Calculated properties

DFT-r2SCAN gives Al₂Ag₇ (P3̄m1, no. 164) a volume of 16.8 A^3/atom.
SOGGA gives Ge₅TeSe₄ (C2/m, no. 12) (at 3 GPa) a volume of 21.0 A^3/atom.
vdW-DF-cx predicts that PbCa₂Cl₆ (P3̄1m, no. 162) (-1.5% biaxial strain in the (0001) plane) has a volume of 28.4 A^3/atom.
r2SCAN+rVV10 predicts that ZrCrSb (Pnma) (+1.6% uniaxial strain along [010]) has a volume of 19.8 A^3/atom.